Computed values

Compound & Functional & Electronic DOS in a window of about ±0.4 eV centered on the Fermi energy [states/eV per atom] \\
\hline
Mn2Nb Laves phase & OFR2 & 1.446 \\